First-principles data

HSE06 gives Mg on C's site next to interstitial H in C (space group Fd-3m) (charge +1, spin 1, about C3v symmetry, nucleus: C with 3 C at 1.47 to 1.53 Å and 1 Mg at 1.83 Å, with the most spin, mean of 3 alike) a principal ¹³C hyperfine value (smallest in size) of 3.87 MHz, a principal ¹³C hyperfine value (middle in size) of 4.24 MHz, a principal ¹³C hyperfine value (largest in size) of 79.3 MHz and a core-polarization part of the isotropic ¹³C hyperfine coupling of -29.7 MHz.